Simulation summary

With DFT (r2SCAN), we obtain for Co3Ni2Be5 intermetallic in P4/mmm, tetragonal a bulk modulus K of 206 GPa.
Calculations on CaRe2Ru2B4 (calcium rhenium ruthenium boride) in P-4, tetragonal with DFT (PBE) yield a bulk modulus K of 228 GPa.